Calculated properties

Compound	System	Theory	Remark	Result
α-cristobalite SiO2(101) with 4.9 single silanols per nm²	reaction O-Ti(OEt)3* + H → O-Ti(OEt)2* + EtOH (ligand's removal by a hydrogen atom; following O-H* + Ti(OEt)4 → O-Ti(OEt)3* + EtOH; the grafted Ti is bonded to one O of the surface), 1.63 nm² cell	rev-vdW-DF2//r2SCAN+rVV10	not checked against measurements	E_ads before reaction (negative = bound) -0.10 eV; E_rxn (non-interacting reactants to non-interacting products) -0.17 eV; ΔE (separated reactants → adsorbed products, before desorption) -0.83 eV; ΔE_des (gaseous product) 0.67 eV
H-terminated Ge(110)	reaction Si2H6(g) + H* → Si2H5* + H2(g) (exchange with a surface group; the molecule's Si atom gives one of its own H atoms to the leaving group, and takes the surface's) at a surface Ge atom, 1.36 nm² supercell	ωB97M-V//r2SCAN+rVV10	not checked against measurements	reactant adsorption energy (negative if bound) -0.29 eV; reaction energy with both reactants and products at infinite separation -0.36 eV; reaction energy ΔE, separated reactants → adsorbed products (before desorption) -0.39 eV; energy required to desorb the gaseous product 0.03 eV